First-principles data

When a neutral Ge interstitial in tetragonal GeS2 (I-42d) (30-atom cell, Ge-rich) is calculated with PET-OMat-S (machine-learned potential), the formation energy is 1.3 eV.

When a neutral Ni interstitial in LaNiBi (F-43m) (24-atom cell, from the pure elements) is calculated with DFT (LDA) (remark: doubtful: it includes the strain energy of another functional's geometry), the formation energy is 1.3 eV.

When a neutral hydrogen interstitial (H_i) in rhombohedral RbKPb2I6 (R3, rhombohedral) (30-atom cell, from the pure elements) is calculated with DFT-HSE06 (remark: doubtful: it includes the strain energy of another functional's geometry), the formation energy is 2.6 eV.

When a neutral oxygen vacancy (VO) (3-fold site) in monoclinic KH3O2 (P2_1/c, monoclinic) (24-atom cell, from the pure elements) is calculated with MACE-MPA-0 (machine-learned potential), the formation energy is 4.4 eV.

When a neutral molybdenum vacancy (VMo) (site 3 of 3) in monoclinic TaW3Mo3N7 (Cm, monoclinic) (42-atom cell, from the pure elements) is calculated with r²SCAN+D3(BJ)-ATM, the formation energy is -1.5 eV.

We ran DFT-r2SCAN on a neutral oxygen vacancy (Vac_O) (site 3 of 5) in monoclinic divanadium pentoxide (V2O5) (Cc, monoclinic) (28-atom cell, V-rich) and found that its formation energy is -0.4 eV.

When a neutral oxygen vacancy (VO) in trigonal FrAsTeO6 (P312, trigonal) (27-atom cell, from the pure elements) is calculated with DFT-r2SCAN (remark: doubtful), the formation energy is 2.2 eV.

When a neutral Se-on-Br antisite (site 1 of 2) in Tl2SeBr6 (I4/m) (36-atom cell, from the pure elements) is calculated with DFT-r2SCAN, the formation energy is 1.9 eV.

We ran DFT-HSE06 on a neutral iodine vacancy (VI) (site 2 of 4) in a sheet of ordered Zr0.5Ti0.5I2 (36-atom cell, from the pure elements) and found that its formation energy is 1.8 eV.

When neutral aluminum on the manganese site (AlMn) in tetragonal FeMnAl2 (P4/mmm, tetragonal) (32-atom cell, from the pure elements) is calculated with PET-OMat-S (machine-learned potential), the formation energy is 0.7 eV.

When neutral gold on the aluminum site (AuAl) in cubic Hf3Au2Al (Fd-3m, cubic) (24-atom cell, from the pure elements) is calculated with DFT-r2SCAN, the formation energy is 0.9 eV.

We ran DFT-PBEsol on neutral arsenic on the phosphorus site (AsP) (site 2 of 7) in rhombohedral In5Al3P7As (R3m, rhombohedral) (64-atom cell, from the pure elements) and found that its formation energy is 0.2 eV.

When a neutral Co vacancy (13-fold site) in Co3Cu3Al8 (P-1) (28-atom cell, from the pure elements) is calculated with DFT-r2SCAN, the formation energy is 1.1 eV.

We ran DFT-HSE06 on the neutral yttrium self-interstitial (Y_i) in rhombohedral Y8CSe3S4 (R-3m, rhombohedral) (32-atom cell, from the pure elements) (remark: doubtful: it includes the strain energy of another functional's geometry) and found that its formation energy is 5.0 eV.

We ran DFT-PBEsol on a neutral titanium vacancy (VTi) (site 3 of 4) in orthorhombic ordered Hf0.125Ti0.875N (Cmmm, orthorhombic) (32-atom cell, from the pure elements) and found that its formation energy is 3.4 eV.

When a neutral selenium vacancy (VSe) (next to 1 Ac, 2 Bi and 3 Na) in monoclinic Na2AcBiSe4 (P2/m, monoclinic) (32-atom cell, from the pure elements) is calculated with r²SCAN+D3(BJ)-ATM, the formation energy is 2.9 eV.

When a neutral oxygen vacancy (VO) (site 1 of 5) in monoclinic Ba2OsHO6 (Cm, monoclinic) (30-atom cell, from the pure elements) is calculated with DFT-PBEsol (remark: not the ground state), the formation energy is 3.4 eV.

When a neutral scandium vacancy (VSc) in hexagonal Sc2Co3Pt (P6_3/mmc, hexagonal) (36-atom cell, from the pure elements) is calculated with DFT-HSE06 (remark: doubtful: it includes the strain energy of another functional's geometry), the formation energy is 2.5 eV.

We ran DFT-PBEsol on a neutral antimony vacancy (VSb) in orthorhombic Sc4SbTe3 (Cmmm, orthorhombic) (32-atom cell, from the pure elements) and found that its formation energy is 2.8 eV.

When a neutral gallium vacancy (VGa) (site 4 of 4) in triclinic In3Ga4As7 (P1, triclinic) (28-atom cell, from the pure elements) is calculated with optB86b-vdW (remark: doubtful: it includes the strain energy of another functional's geometry), the formation energy is 2.8 eV.

When neutral tungsten on the chromium site (WCr) in tetragonal WCr4 (I4/m, tetragonal) (25-atom cell, W-rich) is calculated with DFT-r2SCAN, the formation energy is 0.4 eV.

When a neutral oxygen vacancy (VO) (next to 1 Cd, 1 Mg and 2 Sn) in monoclinic Mg3CdSn2O8 (C2/m, monoclinic) (28-atom cell, from the pure elements) is calculated with DFT-r2SCAN, the formation energy is 4.8 eV.

When the neutral tellurium self-interstitial (Te_i) in trigonal HgZnSeTe (P3m1, trigonal) (32-atom cell, from the pure elements) is calculated with DFT-PBEsol, the formation energy is 2.8 eV.

We ran PET-OMat-S (machine-learned potential) on a neutral palladium vacancy (VPd) (12-fold site) in tetragonal Pd5SnSi (P4/mmm, tetragonal) (28-atom cell, from the pure elements) and found that its formation energy is 1.0 eV.